Calculated properties

Task: estimate the r²SCAN+SOC result for TaRh2Zn (100) (space group No. 139) (8.1 Å film).
Answer: work function 4.64 eV